Simulation summary

Sn3GeO8 in C2/m, neutral O vacancy (site 1 of 3), 36-atom cell, from the pure elements
functional: PBE+D3(BJ)
remark: doubtful: it includes the strain energy of another functional's geometry
energy of formation: 4.18 eV

In2GaAlSb4 in Pmm2, neutral Sb vacancy (next to 2 Al and 2 In), 32-atom cell, from the pure elements
functional: PBEsol
remark: doubtful: it includes the strain energy of another functional's geometry
energy of formation: 2.76 eV

triclinic GaAl4 in No. 2, neutral Al-site vacancy (next to 9 Al and 3 Ga), 35-atom supercell, Al-rich conditions
functional: SevenNet-l3i5 (machine-learned potential)
energy of formation: 0.29 eV

rhombohedral BAlSb2 in No. 160, neutral Cu at an interstitial site, relative to the pure elements, supercell of 28 atoms
functional: r2SCAN
energy of formation: 1.57 eV

hexagonal LiMgPt4 in No. 174, neutral Mg-on-Li antisite defect, relative to the pure elements, supercell of 36 atoms
functional: PET-OMAD-S (machine-learned potential)
energy of formation: -0.26 eV

monoclinic manganese phosphorus trisulfide (MnPS3) in No. 12, neutral Mn-site vacancy, relative to the pure elements, supercell of 30 atoms
functional: r2SCAN
remark: doubtful: it includes the strain energy of another functional's geometry
energy of formation: 3.33 eV

trigonal molybdenum sulfide selenide (MoSeS) in No. 164, neutral S-on-Mo antisite defect (next to 6 Se), relative to the pure elements, supercell of 36 atoms
functional: r2SCAN+D3(BJ)
energy of formation: 5.36 eV

orthorhombic In2GaN3 in No. 44, neutral H at an interstitial site, relative to the pure elements, supercell of 30 atoms
functional: LDA
remark: doubtful: it includes the strain energy of another functional's geometry
energy of formation: 0.58 eV